Within vdW-DF2, the H$_{2}$S adsorption complex on clean Mo(110) (coverage 0.89 × 10¹⁴ cm⁻², molecular state) (remark: at best metastable, as a reacted form is lower in r2SCAN+rVV10) is found to have a shortest interfacial S-Mo bond, adsorbate S to substrate Mo of 2.57 angstrom.
Within r2SCAN on HSE06 geometries, the point defect Zn$_{In}$ in InGaZnO$_{4}$ (IGZO) [P2/m] (Ga and Zn ordered in rows, charge 0, spin 1/2, on the In site with 6 O at a mean 2.19 Å, about C2h symmetry, nucleus: O with 2 Ga at 1.90 Å and 1 Zn at 2.00 Å, 3.01 Å from the atom with the most spin, mean of 4 alike) (remark: in a test radical the isotropic part was over 25% off the all-electron value) is found to have a ¹⁷O hyperfine coupling (A$_{xx}$ + A$_{yy}$ + A$_{zz}$)/3 of -2.68 MHz and an anisotropic part b of the ¹⁷O hyperfine interaction (A∥ = a$_{iso}$ + 2b) of -3.62 MHz.
The reaction C4H9S* + H2 → BuSH + H* at a full inhibitor layer of butanethiol (bound by BuSH + OH* → C4H9S* + H2O; 4.1 per nm²) on amorphous WO3 with 4.1 OH per nm² (a model of tungsten's native oxide) (1.46 nm² cell) was studied in r2SCAN+rVV10 (remark: one patch of a glass that a learned potential made), where its d(H–W) of the new bond in the product equals 1.73 angstrom.
Within r2SCAN on r2SCAN+rVV10 geometries, a C atom (in C6H15O3Si; bonded to 3 H and C; one of 3 alike) of the adsorbed product of the step O-H* + Si(OEt)4 → O-Si(OEt)3* + EtOH on hydroxylated α-Al2O3(0001), with 15.3 bridging OH per nm² (coverage 0.73 per nm²) (remark: the product may have lower forms) is found to have a C Bader charge (ground state) of 0.03 e, a net Bader charge of the core-ionized carbon atom, core-hole charge included of -1.11 e, a screening electrons gained by the adsorbate with the core hole (Bader count, which overstates charge transfer) of 0.08 and a spread of the C 1s initial-state shifts across like atoms (highest minus lowest) of 0.11 eV.
Within HSE06 on r2SCAN geometries, an O atom (neighbours Zn at 1.90 Å (which has 4 O), Zn at 1.92 Å (4 O), Zn at 1.92 Å (3 O), Zn at 2.08 Å (3 O); 2.48 Å from the defect) with the most spin in its sphere at an O vacancy holding two H (charge +1; as two H on metals; the missing O was bonded to 4 Zn; nearest metals Zn at 1.8 Å, Zn at 2.1 Å, Zn at 2.5 Å, Zn at 2.8 Å and Ga at 3.4 Å) in amorphous phase of In-Ga-Zn-O with 1:3:6 cation stoichiometry (remark: a learned potential made the glass; the structure isn't a minimum in HSE06; this form is never the stable one in HSE06) is found to have a s-projected atomic spin population (PAW sphere) of 0.004 electrons and an atomic p spin population (PAW sphere) of 0.252 electrons.
Within DFT (PBEsol), a 5-atom Ir cluster on Cu(100) (lowest form found, unreacted with the surface) (remark: the same calculation in r2SCAN+rVV10 missed its lab check; a larger cell may hold a lower, longer shape) is found to have an E$_{b}$/n relative to isolated adatoms (positive = attractive) of 1.07 eV, a detachment energy of one atom to an isolated adatom of 1.25 eV, an excess energy per atom relative to the bulk metal of 1.57 eV and a mean adsorption energy per atom relative to free atoms (positive = exothermic) of 6.81 eV.
Within r2SCAN+rVV10, the band of the O-H stretch of weakly hydrogen-bonded OH bonded to Si (3 modes per cell) at the reacting site after the step O-H* + SiMe3Cl → O-SiMe2Cl* + CH4 on Q³ α-cristobalite SiO$_{2}$(101) surface (4.9 SiOH nm⁻²) (1.6 nm² supercell) (remark: such values missed their lab check in r2SCAN+rVV10; the product may have lower forms) is found to have an intensity-weighted ⟨ν̃_harm⟩ of 3729 cm⁻¹ and a ν̃_harm with H replaced by ²H of 2717 cm⁻¹.
The reaction P=O + H2O → P(OH)-OH of one molecule with one P=O bond in phosphorus-doped oxide (PSG) with 1 P per 8 Si (Si$_{32}$P$_{4}$O$_{74}$ cell) (one typical 1.45 Å bond, attacked P center with r_P–O = 1.45/1.57/1.57/1.58 Å, O of P=O coordinated by 1 P) was studied in transition-state theory on r2SCAN+rVV10 (remark: not checked against measurements; the glass is a bond-switching model; may be several orders of magnitude too high; no tunnelling or back reaction), where its log10(k/s⁻¹) at 25 °C, with the molecule already next to the bond equals -12.6 and its common logarithm of the rate per bond in s⁻¹ at sorption equilibrium with 1 bar of gas at 25 °C equals -13.2.